According to r2SCAN on r2SCAN+rVV10 geometries, a Cl atom (in Cl2Ti; bonded to Ti; one of 2 alike) of the adsorbed product of the step TiCl3* → TiCl2* + Cl* (earlier: TiCl4 dissociates at its bond to Cl) on bare Pt(111) (coverage 0.94 per nm²) (remark: the program warned about the relaxation's electronic state; the product may have lower forms) has a Bader charge on Cl in the ground state of -0.56 e, a Q_Bader of Cl (final state, incl. core-hole charge) of 0.03 e and a change in adsorbate Bader electron population from the ground state to the core-hole state (overestimates electron transfer) of 0.65.
According to r2SCAN on r2SCAN+rVV10 geometries, a Cl atom (bonded to Sn, and to Hf of the surface; Cl-Sn 2.57 Å, Cl-surface Hf 2.64 Å) of intact adsorbed SnCl4 on hydroxylated (-111) surface of monoclinic HfO2 with 2.3 terminal and 2.3 bridging OH groups per nm² (coverage 0.76 per nm²) (remark: a bond of the surface opens) has a Bader charge on Cl in the ground state of -0.63 e, a Q_Bader of Cl (final state, incl. core-hole charge) of 0.03 e and a change in adsorbate Bader electron population from the ground state to the core-hole state (overestimates electron transfer) of 0.21.